DFT results

individual Y atom on the (0001) surface of Co by RPBE → distance to the nearest Co atom (at the easiest hop's saddle) 2.51 Å, height above the clean surface's outermost atom (at the easiest hop's saddle) 2.09 Å, Bader charge (at the easiest hop's saddle) 1.26 e, magnitude of its Hirshfeld spin moment (at the easiest hop's saddle) 0.40 μB